At the DFT-PBE level, LaAgO2 (space group P63/mmc) shows a lowest zone-center optical phonon frequency (negative if imaginary) of 26.43 cm^-1, an average ε_∞ of 4.721, a static refractive index n(0) averaged over directions of 2.173 and an extraordinary minus ordinary refractive index of -0.044.